First-principles data

Calculations on gaseous [AlMe2(OiPr)]2 (name: isopropoxodimethylaluminium dimer) with PBE0-D3(BJ)//ωB97X-D3(BJ) (remark: not checked against measurements) yield a VIE of 8.32 eV and an adiabatic ionisation potential (AIP) of 7.96 eV.
Calculations on an O atom (bonded to 3 In and 1 Zn; 3.44 Å from the defect) at interstitial H (charge +1; as a hydroxyl; nearest metals In at 2.5 Å, In at 2.7 Å, In at 2.8 Å, Zn at 2.8 Å and In at 2.9 Å) in amorphous In-Ga-Zn oxide (In:Ga:Zn = 2:1:2) with LAK on r2SCAN geometries (remark: such values missed their lab check; a learned potential made the glass; includes a lasting rearrangement of the glass) yield an electric quadrupole coupling constant C_Q of the O-17 nucleus of 1.45 MHz.
With transition-state theory on rev-vdW-DF2//r2SCAN+rVV10, we obtain for the reaction O-H* + RuCpEt(CO)2 → O-RuEt(CO)2* + CpH (RuCpEt(CO)2 = dicarbonyl(cyclopentadienyl)(ethyl)ruthenium) on amorphous HfO2 surface bearing 6.7 OH groups per nm² (surface cell area 1.19 nm², p = 10 Pa) (remark: this method missed its lab check on sticking probabilities; a higher saddle may lie on the way; one patch of a glass that a learned potential made) a log10(net TOF / s⁻¹) at 150 °C, without competing reactions of -7.9, a log10(net TOF / s⁻¹) at 250 °C, without competing reactions of -6.8, a log10(net TOF / s⁻¹) at 350 °C, without competing reactions of -6.0 and a log10(net TOF / s⁻¹) at 450 °C, without competing reactions of -5.4.
Calculations on an aluminum-for-silicon substitution (Al_Si) in zirconium silicate (ZrSiO4) [I4_1/amd] with DD-RSH-CAM (remark: a lower state may be missing; this method missed its lab check) yield a (0/1-) charge transition level above the VBM of 1.85 eV and a (0/1-) charge transition level below the CBM of 6.13 eV.
With transition-state theory on optB88-vdW//r2SCAN+rVV10, we obtain for the reaction RuO4 → RuO3* + O* at a full inhibitor layer of butylamine (bound by BuNH2 → C4H10N* + ½ H2; 2.5 per nm²) on pristine Ru(0001) (surface cell area 1.57 nm², p = 10 Pa) (remark: not checked against measurements; from a constrained structure, not a true saddle; its electronic state is in doubt; the product can fall back, so it assumes a further step that takes 1 s; with estimated vibrations) a log10(net TOF / s⁻¹) at 150 °C, without competing reactions of -1.5, a log10(net TOF / s⁻¹) at 250 °C, without competing reactions of -1.2 and a log10(net TOF / s⁻¹) at 350 °C, without competing reactions of -0.9.
With scalar-relativistic CCSD(T), we obtain for an isolated pair of neutral F and Ge atoms (lowest electronic state found, head-on collision, by centre-of-mass energy) (remark: not checked against measurements) a closest-approach distance at 1000 eV of 0.4136 Å and a closest-approach distance at 3000 eV of 0.2695 Å.
With HISS, we obtain for a vacancy–scandium defect pair (V_N–Sc_Ga) in gallium nitride (GaN) (total magnetic moment 0 μB for q = +3 and 1 μB for q = +2, metastable configuration at q = +3) (remark: the pair isn't bound at some charges; such values missed their lab check) a FWHM at 0 K of the luminescence from electron capture by a centre of charge +3 of 0.39 eV.
With RPBE on r2SCAN+rVV10 geometries, we obtain for one gold atom on an unsupported 1H-WSe2 monolayer with a pair of selenium vacancies stacked directly above one another in the two faces (remark: not checked against measurements) a ΔE‡ for passage through the sheet, relative to the landing site of 2.55 eV.
Calculations on a surface Mo atom (bonded to 2 O and 10 Mo, and to Cl of the adsorbate; 1.1 Å below the adsorbate-free surface's top heavy atom; one of 2 alike) beside the adsorbed product of the step HfCl4 → HfCl3* + Cl* on Mo(110) slab with a p(2×1) array of O adatoms in threefold-coordinated hollows (½ monolayer) (0.89 nm⁻² coverage) with r2SCAN ΔSCF on r2SCAN+rVV10 geometries (remark: its lab check passed, but had no case like this; the product may have lower forms) yield a BE(Mo 3d5/2) relative to the Fermi edge with single-line experimental calibration of 228.28 eV, a Mo 3d5/2 core-level shift with respect to the substrate line of 0.38 eV, a Mo 3d5/2 CLS in the initial-state approximation, relative to the substrate peak of 0.46 eV and a relaxation contribution to the Mo 3d5/2 chemical shift with respect to the substrate peak of -0.08 eV.
Calculations on ScCl3 adsorbed on Al/Sc-terminated Al3Sc(111) with detailed balance with unit sticking on optB88-vdW//rev-vdW-DF2 (remark: the same calculation in rev-vdW-DF2 missed its lab check on binding energies) yield a log10 of the thermal desorption rate constant k_des in s⁻¹ at 200 °C of -14.2, a log10 of the thermal desorption rate constant k_des in s⁻¹ at 300 °C of -8.7 and a log10 of the thermal desorption rate constant k_des in s⁻¹ at 400 °C of -4.9.
Calculations on a Ga atom (neighbours O at 1.91, 1.93, 2.05, 2.07 and 2.13 Å; H at 1.62 Å; nearest metal In at 2.97 Å; 1.62 Å from the defect) at an O vacancy holding one H (charge -1; as H on metal; the missing O was bonded to 3 In and 1 Ga; nearest metals In at 1.6 Å, In at 1.8 Å, In at 2.2 Å, Zn at 3.5 Å and Ga at 3.6 Å) in a-InGaZnO4 with HSE06 ΔSCF on r2SCAN geometries (remark: not checked against measurements; a learned potential made the glass; metals trap two of the electrons, and in HSE06 such forms are almost never as stable as charge +1; without the cell's charged background, about 0.2 eV higher per unit of positive charge) yield a Ga 2p core-level binding energy shift relative to the Ga average in the defect-free film of -0.43 eV.
Calculations on tetragonal (P42/nmc) HfO2 with Lu on 12.5% of the cation sites and Nb on 12.5% of the cation sites (stress-free, one quasi-random Hf24Lu4Nb4O64 cell) with r2SCAN+rVV10 (remark: this method missed its lab check) yield a tr(ε^S)/3 (static, relative) of 38.9, a lowest eigenvalue of the clamped static dielectric tensor of 20.8, an intermediate principal clamped static permittivity ε^S of 44.4 and a largest principal static dielectric constant at fixed strain of 51.4.
With HSE06-D3(BJ) on r2SCAN+rVV10 geometries, we obtain for 6-layer WSe2 with AbA BcB CaC AbA BcB CaC stacking (atomic planes listed from the bottom, A/B/C for anions and a/b/c for cations) (remark: not checked against measurements) a Δφ (electrostatic potential in vacuum, above minus below) of -230.7 mV and an out-of-plane 2D polarisation (positive upwards) of -2.043 pC/m.
Calculations on the gas-phase dissociative electron attachment e⁻ + ReO2F2 → ReO2F⁻ + F with r2SCAN-D4//ωB97X-D3(BJ) (remark: not checked against measurements) yield a thermochemical threshold at 0 K of 2.41 eV.
Calculations on an isolated neutral Sc–Ga atom pair (lowest state identified, negative values mean the gallium end is negative) with scalar-relativistic r2SCAN yield an electric dipole moment at an internuclear distance of 0.2 Å of 0.89 D, an electric dipole moment at an internuclear distance of 0.25 Å of -0.65 D, an electric dipole moment at an internuclear distance of 0.3 Å of -1.47 D, an electric dipole moment at an internuclear distance of 0.35 Å of -2.82 D, an electric dipole moment at an internuclear distance of 0.4 Å of -4.10 D and an electric dipole moment at an internuclear distance of 0.45 Å of -1.12 D.
Calculations on NbI4 adsorbate on NbSi2(10-12), Si-terminated with optB88-vdW//rev-vdW-DF2 (remark: the same calculation in rev-vdW-DF2 missed its lab check on binding energies; the surface itself rearranges) yield an adsorption free energy in the harmonic approximation at 200 °C and 10 Pa of -2.42 eV, an adsorption free energy in the harmonic approximation at 300 °C and 10 Pa of -2.13 eV and an adsorption free energy in the harmonic approximation at 400 °C and 10 Pa of -1.83 eV.
With PBEsol, we obtain for the Σ61 (11 1 0)[001] symmetric tilt grain boundary in bcc W (remark: not checked against measurements) a W_sep (work of separation) of 6.92 J/m^2.
Calculations on scandium-doped wurtzite AlN (33.3% of cation sites) ((0001) layer biaxially strained by +3%, one Al32Sc16N48 quasirandom cell, no configurational averaging) with LDA (remark: not checked against measurements) yield a stiffened longitudinal acoustic velocity along c of 8.08 km s⁻¹.
Calculations on dangling bond on a silicon atom with two nitrogen and one oxygen nearest neighbors, in the vicinity of the Si2N2O/Si(001) interface (z = 3.4 Å into amorphous Si2N2O, with z = 0 at interface 2) with HSE06 (remark: one site in one model; one charge is only metastable; this method missed its lab check) yield an energy of the +1/0 charge transition level above the valence-band maximum of silicon of 1.79 eV, an energy of the +1/-1 charge transition level above the valence-band maximum of silicon of 1.62 eV and an energy of the 0/-1 charge transition level above the valence-band maximum of silicon of 1.46 eV.
Calculations on Te at the Σ5 (310)[001] symmetric tilt grain boundary in fcc Cu (one solute atom per 0.81 nm²) with PBEsol (remark: only its sign in r2SCAN was checked against measurements) yield a Rice-Wang change in cleavage work per impurity atom (negative when embrittling), impurity left in place on cleavage of -1.37 eV.
With rev-vdW-DF2//r2SCAN+rVV10, we obtain for the reaction N-H* + HfCp2Me2 → N-Hf(C5H5)2Me* + CH4 (HfCp2Me2 = bis(cyclopentadienyl)dimethylhafnium) at a full inhibitor layer of acetylacetone (enol) (bound by Hacac + NH2* → C5H7O2* + NH3; 3.4 per nm²), less one molecule per cell, on NH2/NH-terminated amorphous Si3N4 (4.3 NH2/nm², 4.3 NH/nm²) (slab cell with a surface area of 1.16 nm²) (remark: not checked against measurements; its edge-sharing tetrahedra may be unusually reactive; one patch of a glass that a learned potential made; the slab has a lower form) a TS energy relative to separated reactants of 2.11 eV, an Ea from the adsorbed state of 2.81 eV, an inhibitor-induced shift in transition-state energy (inhibited minus uninhibited surface, each at its best site) of 1.93 eV, a reaction energy to the adsorbed products, relative to the separated reactants of 0.76 eV and a ΔE_rxn (separated reactants → separated products) of -0.24 eV.
Calculations on Si(100)-(2×1) with one F on each dimer atom and adsorbed H2O (0.85 intact molecules per nm²) with r2SCAN+rVV10 (remark: not checked against measurements) yield an E_slab+ads − E_slab − E_ads,free of -0.60 eV.
Calculations on an antiparallel bilayer of PtS2 with its upper layer shifted 1/6 of the cell's long diagonal from AbC CbA stacking (under a vertical pressure of 4 GPa, sites lettered from the bottom, anions in capitals, AbC AcB is at 1/3) with r2SCAN+rVV10 (remark: not checked against measurements) yield a relative stacking energy (enthalpy) with AbC AcB set to zero of 186.65 meV per unit cell, a d_int (distance between the layers' facing atomic planes) of 2.963 Å and a Δφ (electrostatic potential in vacuum, above minus below) of 34.3 mV.
Calculations on an aluminum interstitial (Al_i) in Al2Ca [Fd-3m] with PBEsol + dilute-defect thermodynamics (remark: not checked against measurements; a host atom left its site as it relaxed) yield an effective energy of formation of the defect at low temperature, stoichiometric crystal of 2.99 eV.
Calculations on a Ga dangling bond back-bonded to three As atoms near the HfO2/GaAs(110) interface (1.0 Å into the GaAs from interface 2, the lower (110) face of GaAs against HfO2, total charge 0, reaction: Ga• + HF → Ga-F + H) with LC-ωPBE (remark: one path at one site in one model; the released atom ends up bonded, not free; not checked against measurements) yield a reaction energy of -1.24 eV.
With PBE0-D3(BJ), we obtain for the gas-phase reaction GeMe3(NHtBu) → GeMe3(NH2) + Me2C=CH2 (remark: not checked against measurements) a ΔH_298K for the reaction of 65.9 kJ mol⁻¹ and a reaction entropy at 298 K and 1 bar of 191 J/(mol K).
With transition-state theory on rev-vdW-DF2//r2SCAN+rVV10 (no better than guessing on published processes), we obtain for the initial uptake of MoCl5 with no inhibitor on bare NiSi(010), in the setting Pnma, whose b is the shortest axis versus amorphous SiO2 with 4.1 OH per nm² (p_precursor = 10 Pa) (remark: this method missed its lab check on sticking probabilities; first steps on ideal surfaces, not a film's selectivity; one patch of a glass that a learned potential made; the slab has a lower form; this approach missed its lab check on selectivity; uptake on NiSi(010) may be too high; uptake on SiO2 may be too low) an orders of magnitude in uptake-rate ratio, NiSi(010) over SiO2, at 250 °C of 2.0, an orders of magnitude in uptake-rate ratio, NiSi(010) over SiO2, at 400 °C of 2.5 and an orders of magnitude in uptake-rate ratio, NiSi(010) over SiO2, at 550 °C of 2.8.
Calculations on gaseous AsCl2(OtBu) (name: (tert-butoxy)dichloroarsine) with PBE0-D3(BJ)//ωB97X-D3(BJ) (remark: not checked against measurements; the ion is at best metastable) yield an adiabatic ionisation potential (AIP) of 9.37 eV.
Calculations on a step running parallel to [010] on Al-terminated (100) terraces of ruthenium aluminide (RuAl) [Pm-3m] (unreconstructed, one layer high, from the vicinal (301) surface with terraces 8.9 Å wide, second lowest-energy edge termination in PBEsol at midway chemical potentials, whose least coordinated atom is Al with 8 neighbours, with 0.5 fewer Al atoms per period than the crystal and its terraces would have, for the Al atom with 9 neighbours within 3.09 Å) with PBEsol yield a displacement Δz from the ideal bulk site along the outward normal of the vicinal surface of -0.19 Å and an average relative bond-length change Δd/d_bulk of -2.4 %.
Calculations on the elementary step Al(CH3)3Br* + TaBr4* → Al(CH3)2Br* + Ta(CH3)Br4* on Al-terminated Al3Ta(110) with optB88-vdW//rev-vdW-DF2 (remark: this method puts whole depositions too far uphill) yield a reaction energy for separately adsorbed reactants and products of 0.44 eV.
With r2SCAN-D4/SMD//B3LYP-D4 with no outer waters, we obtain for the reaction [Cu(H2O)4]⁺ + C3H5NO2S²⁻ ⇌ [Cu(C3H5NO2S)(H2O)]⁻ + 3 H2O in aqueous solution (ligand, in any protonation state: L-cysteinate) (remark: the same calculation in ωB97M-V/SMD missed its lab check; the method's mean absolute error on like measurements is 8.8 log units) a decadic logarithm of the complexation constant at 25 °C of 26.5.
With HSE06, we obtain for rocksalt tin arsenide (DFT-r2SCAN optimised crystal structure) a ρ₀ × λ, isotropic constant electron mean free path of 9.61 ×10⁻¹⁶ Ω m².